DFT results

amorphous InGaZnO4, O atom (bonded to 2 In and 1 Ga; 3.22 Å from the defect) at an O vacancy (charge +2; the missing O was bonded to 2 In and 1 Ga; nearest metals In at 2.3 Å, Ga at 2.9 Å, In at 3.0 Å, Ga at 3.7 Å and Ga at 3.8 Å); HSE06 on r2SCAN geometries (remark: such values missed their lab check; a learned potential made the glass); ¹⁷O quadrupolar coupling constant C_Q: 5.85 MHz